Calculated properties

cassiterite (tin dioxide), complex formed by an Al-for-Sn substitution and an Al-for-Sn substitution, charge 0, spin 1, about C1 symmetry, nucleus: Sn with 6 O at 2.06 to 2.10 Å, 3.54 Å from the atom with the most spin by HSE (remark: the isotropic part lacks core polarization) -> ¹¹⁹Sn isotropic hyperfine parameter 14.9 MHz, ¹¹⁹Sn dipolar hyperfine coupling T (A∥ = a_iso + 2T) -0.41 MHz